DFT results

We ran SCAN on Al4B2O [Cm] (remark: doubtful: it includes the strain energy of another functional's geometry) and found that its energy of mixing from B6O and Al6O in the R-3m structure is 218.8 meV/atom.